GaLuO3 in No. 148 / HSE06 / volume per atom 11.6 Å3/atom
BiGeTaO6 in No. 149 / r2SCAN+rVV10 / volume per atom 12.6 Å3/atom
BiRbS2 in No. 166 / r2SCAN+rVV10 / volume per atom 28.4 Å3/atom
KTcAs in P4/nmm / r2SCAN+rVV10 / volume per atom 23.3 Å3/atom
FeLu2Li2O5 in No. 8 / r2SCAN+U / volume per atom 11.2 Å3/atom
Ni4SiB in P-6 / PBEsol / volume per atom 9.7 Å3/atom
CsNa2Au3Bi2 in P-3m1 / r2SCAN+rVV10 / volume per atom 30.8 Å3/atom
MgZr2Br6 in P-3m1 / r2SCAN+rVV10 / volume per atom 25.2 Å3/atom